{"formula": "Mg4AlTaO8", "sg": "F-43m", "case": "W substituting for Ta, 1 in 4", "xc": "LDA", "net spin magnetisation per cell [Bohr magnetons]": 0.999, "highest spin magnetic moment among all atomic sites [Bohr magnetons]": 0.672}
{"formula": "CsCOF3", "sg": "P21/c, no. 14", "case": "point defect Al_C, with 12.5% aluminum", "xc": "r2SCAN+D4", "net spin magnetisation per cell [Bohr magnetons]": 1, "highest spin magnetic moment among all atomic sites [Bohr magnetons]": 0.781}
{"formula": "BiN9", "sg": "P-1", "case": "C substituting for N (site 1 of 9), 1 in 36", "xc": "PBEsol+D3(BJ)", "net spin magnetisation per cell [Bohr magnetons]": 1, "highest spin magnetic moment among all atomic sites [Bohr magnetons]": 0.328}
{"formula": "MgZnS2", "sg": "P-4m2", "case": "Ga substituting for Mg, 1 in 8", "xc": "r2SCAN", "net spin magnetisation per cell [Bohr magnetons]": 0.991, "highest spin magnetic moment among all atomic sites [Bohr magnetons]": 0.271}
{"formula": "ordered CsNa1.5Li0.5As", "sg": "Pm, no. 6", "case": "neutral point defect V_Cs (site 2 of 2), simulation box of 32 atoms", "xc": "r2SCAN", "remark": "doubtful", "net spin magnetisation per cell [Bohr magnetons]": 0.499, "highest spin magnetic moment among all atomic sites [Bohr magnetons]": 0.082}
{"formula": "Ca3Fe3Si2SbO14", "sg": "P321, no. 150", "case": "neutral point defect Sb_Fe, simulation box of 46 atoms", "xc": "r2SCAN", "remark": "not the ground state", "net spin magnetisation per cell [Bohr magnetons]": 23, "highest spin magnetic moment among all atomic sites [Bohr magnetons]": 3.812}
{"formula": "K3ScCl6", "sg": "R-3, no. 148", "case": "point defect Pb_Sc, site fraction 1/4", "xc": "r2SCAN", "net spin magnetisation per cell [Bohr magnetons]": 1, "highest spin magnetic moment among all atomic sites [Bohr magnetons]": 0.222}
{"formula": "ordered PbZr0.5Ti0.5O3", "sg": "Pmm2, no. 25", "case": "point defect F_O (next to 2 Ti), with 8.33% fluorine", "xc": "PBEsol", "net spin magnetisation per cell [Bohr magnetons]": 0.957, "highest spin magnetic moment among all atomic sites [Bohr magnetons]": 0.485}
{"formula": "Na2NiGaF7", "sg": "Imma, no. 74", "case": "point defect Cd_Na (site 1 of 2), site fraction 1/8", "xc": "r2SCAN", "remark": "not the ground state", "net spin magnetisation per cell [Bohr magnetons]": 9, "highest spin magnetic moment among all atomic sites [Bohr magnetons]": 1.761}
{"formula": "In3Si3PTe8", "sg": "P1, no. 1", "case": "mid pair", "xc": "vdW-DF-cx", "remark": "doubtful: the moment doesn't fit the electron count, so bands are partly filled on this k-mesh", "net spin magnetisation per cell [Bohr magnetons]": 0.742, "highest spin magnetic moment among all atomic sites [Bohr magnetons]": 0.043}
{"formula": "Ra2ScCuO4", "sg": "P4/mmm, no. 123", "case": "point defect Sn_Sc, site fraction 1/4", "xc": "r2SCAN+rVV10", "net spin magnetisation per cell [Bohr magnetons]": 0.920, "highest spin magnetic moment among all atomic sites [Bohr magnetons]": 0.023}
{"formula": "rhombohedral Ba2BiTaO6", "case": "point defect Te_Bi, site fraction 1/4", "xc": "PBEsol", "net spin magnetisation per cell [Bohr magnetons]": 1, "highest spin magnetic moment among all atomic sites [Bohr magnetons]": 0.137}
{"formula": "ZnTa2N4", "sg": "Fd-3m, no. 227", "case": "neutral point defect V_Ta, simulation box of 28 atoms", "xc": "PBEsol+SOC", "net spin magnetisation per cell [Bohr magnetons]": 1.023, "highest spin magnetic moment among all atomic sites [Bohr magnetons]": 0.154, "maximum absolute m_orb over all atomic sites [Bohr magnetons]": 0.003}
{"formula": "ordered K0.5Na0.5CuTe", "sg": "P-3m1, no. 164", "case": "point defect Bi_Te, site fraction 1/8", "xc": "r2SCAN", "remark": "doubtful: the moment doesn't fit the electron count, so bands are partly filled on this k-mesh", "net spin magnetisation per cell [Bohr magnetons]": 0.531, "highest spin magnetic moment among all atomic sites [Bohr magnetons]": 0.051}
{"formula": "Hg3AsS4Cl", "sg": "P63mc", "case": "O substituting for Cl, 1 in 4", "xc": "PBEsol", "remark": "doubtful: it relaxed to a cell whose proportions differ from the given one's by over 8%", "net spin magnetisation per cell [Bohr magnetons]": 0.778, "highest spin magnetic moment among all atomic sites [Bohr magnetons]": 0.090}
{"formula": "Cs4BeP2", "sg": "R-3m, no. 166", "case": "neutral point defect V_Cs (16-fold site), simulation box of 28 atoms", "xc": "PBEsol", "remark": "doubtful", "net spin magnetisation per cell [Bohr magnetons]": 0.223, "highest spin magnetic moment among all atomic sites [Bohr magnetons]": 0.015}
{"formula": "Sc2MnTeO8", "sg": "Cmmm, no. 65", "case": "neutral point defect V_Sc, simulation box of 24 atoms", "xc": "r2SCAN", "net spin magnetisation per cell [Bohr magnetons]": 3.026, "highest spin magnetic moment among all atomic sites [Bohr magnetons]": 2.299}
{"formula": "Cs2TeOF4", "sg": "Cmcm", "case": "neutral Cs vacancy (5-fold site), 32-atom cell", "xc": "r2SCAN", "net spin magnetisation per cell [Bohr magnetons]": 1, "highest spin magnetic moment among all atomic sites [Bohr magnetons]": 0.140}
{"formula": "K3Cd3OCl8", "sg": "P1", "case": "close pair", "xc": "TASK", "net spin magnetisation per cell [Bohr magnetons]": 2, "highest spin magnetic moment among all atomic sites [Bohr magnetons]": 0.851}
{"formula": "LN-type ZnSnO3", "case": "point defect W_Zn, site fraction 1/8", "xc": "PBEsol", "remark": "doubtful: the moment doesn't fit the electron count, so bands are partly filled on this k-mesh", "net spin magnetisation per cell [Bohr magnetons]": 2.433, "highest spin magnetic moment among all atomic sites [Bohr magnetons]": 1.059}
{"formula": "CaTi2O4-type MgAl2O4", "case": "point defect Au_Mg, site fraction 1/10", "xc": "PBEsol", "net spin magnetisation per cell [Bohr magnetons]": 1, "highest spin magnetic moment among all atomic sites [Bohr magnetons]": 0.473}
{"formula": "RbMg4Sb3", "sg": "P4/mmm, no. 123", "case": "neutral point defect V_Sb (8-fold site), simulation box of 32 atoms", "xc": "r2SCAN", "net spin magnetisation per cell [Bohr magnetons]": 1, "highest spin magnetic moment among all atomic sites [Bohr magnetons]": 0.040}
{"formula": "rhombohedral YOCl", "case": "point defect N_O, site fraction 1/8", "xc": "rVV10", "net spin magnetisation per cell [Bohr magnetons]": 1, "highest spin magnetic moment among all atomic sites [Bohr magnetons]": 0.659}
{"formula": "ilmenite NiTiO3", "case": "point defect Ru_Ni, site fraction 1/8", "xc": "r2SCAN", "remark": "not the ground state", "net spin magnetisation per cell [Bohr magnetons]": 14, "highest spin magnetic moment among all atomic sites [Bohr magnetons]": 1.655}
{"formula": "cooperite (PtS)", "case": "point defect Mo_Pt, with 5% molybdenum", "xc": "r2SCAN", "remark": "doubtful: the cells may differ in a second way, such as a distortion that only some of them made, so their differences needn't come from the stated change", "net spin magnetisation per cell [Bohr magnetons]": 0.007, "highest spin magnetic moment among all atomic sites [Bohr magnetons]": 0.010}
{"formula": "Mg2Zn5Te7", "sg": "Imm2", "case": "neutral Zn vacancy (site 2 of 3), 28-atom cell", "xc": "r2SCAN", "remark": "doubtful: the moment doesn't fit the electron count, so bands are partly filled on this k-mesh", "net spin magnetisation per cell [Bohr magnetons]": 1.657, "highest spin magnetic moment among all atomic sites [Bohr magnetons]": 0.268}
{"formula": "InGaZnO4", "sg": "R3m, no. 160", "case": "point defect Mn_In, site fraction 1/7", "xc": "PBEsol", "net spin magnetisation per cell [Bohr magnetons]": 3.926, "highest spin magnetic moment among all atomic sites [Bohr magnetons]": 3.368}
{"formula": "Ba2TiO4", "sg": "P21/c, no. 14", "case": "point defect Br_O (site 1 of 4), site fraction 1/16", "xc": "mBEEF", "net spin magnetisation per cell [Bohr magnetons]": 1, "highest spin magnetic moment among all atomic sites [Bohr magnetons]": 0.604}
{"formula": "Ca2MnSnSe4", "sg": "P2/m", "case": "neutral Se vacancy (next to 3 Ca, 1 Mn and 2 Sn), 32-atom cell", "xc": "r2SCAN", "net spin magnetisation per cell [Bohr magnetons]": 20, "highest spin magnetic moment among all atomic sites [Bohr magnetons]": 4.629}
{"formula": "BaLaNO", "sg": "Pmc21, no. 26", "case": "neutral point defect F_i, simulation box of 32 atoms", "xc": "r2SCAN+D4", "remark": "doubtful", "net spin magnetisation per cell [Bohr magnetons]": 1}
{"formula": "CsVP2S7", "sg": "C2, no. 5", "case": "neutral point defect S_P, simulation box of 33 atoms", "xc": "PBEsol", "net spin magnetisation per cell [Bohr magnetons]": 5, "highest spin magnetic moment among all atomic sites [Bohr magnetons]": 1.512}
{"formula": "CsRbTe3", "sg": "Cc", "case": "Sb substituting for Te (5-fold site), 1 in 18", "xc": "AK13", "net spin magnetisation per cell [Bohr magnetons]": 1, "highest spin magnetic moment among all atomic sites [Bohr magnetons]": 0.285}